Simulation summary

- gaseous Hf(NMe2)3(OSiH3)⁻, doublet, anion of: tris(dimethylamido)(siloxo)hafnium: ωB97X-D3(BJ) (remark: the ion is at best metastable) Hirshfeld charge of the hafnium atom 0.52 e, lowest Hirshfeld group charge among the N(CH3)2 ligands -0.39 e, most positive Hirshfeld partial charge on a single N(CH3)2 ligand -0.32 e, Hirshfeld partial charge on the silyloxy group -0.50 e, Hirshfeld spin population ρ_spin(Hf) 0.73, minimum Hirshfeld fragment spin population ρs among the NMe₂ ligands 0.04